Simulation summary

NaMn2SbSe [P4mm] by r2SCAN → largest atomic moment 4.08 μB, magnetisation 0.00 T, lead of parallel spins over the best other order -375 meV per magnetic atom
ScNbMn2Si2 [P-62m] by r2SCAN → largest atomic moment 3.12 μB, magnetisation 0.00 T, size of the spin polarisation at Fermi level 0.0 %, lead of parallel spins over the best other order -11 meV per magnetic atom
CaPbMnO4 [Aea2] by r2SCAN → largest atomic moment 2.43 μB, magnetisation 0.00 T, lead of parallel spins over the best other order -26 meV per magnetic atom
Li2CrSe2Br [R-3m] by r2SCAN+rVV10 (remark: the magnetic order is undecided) → largest atomic moment 2.94 μB, magnetisation 0.31 T, lead of parallel spins over the best other order 0.0 meV per magnetic atom
NbRhSb [F-43m] by r2SCAN → largest atomic moment 0.69 μB, magnetisation 0.19 T, size of the spin polarisation at Fermi level 85 %, lead of parallel spins over the best other order 49 meV per magnetic atom
MnTi(BO3)2 [R-3] by r2SCAN+U (remark: the magnetic order is undecided) → largest atomic moment 4.31 μB, magnetisation 0.00 T, lead of parallel spins over the best other order 0.0 meV per magnetic atom
MgFe(SO4)2 [C2/m] by r2SCAN+U → largest atomic moment 3.46 μB, magnetisation 0.00 T, lead of parallel spins over the best other order -1 meV per magnetic atom
alpha-Gd2S3 by PBE → largest atomic moment 6.91 μB, lead of parallel spins over the best other order -5 meV per magnetic atom